According to B2GP-PLYP-D3(BJ)//ωB97X-D3(BJ), gaseous BMe2(NEtMe) (name: (ethylmethylamino)dimethylborane) has a vertical IE of 8.85 eV.